DFT results

O at the symmetric Σ9 (221)[11̄0] tilt GB in Ir (fcc), Ir-site substitution, solute areal density 2.25 nm⁻² | r²SCAN | shortest O-Ir distance 2.02 Å | Bader charge of the O solute -0.83 e | expansion normal to the boundary, relative to the clean one -0.02 Å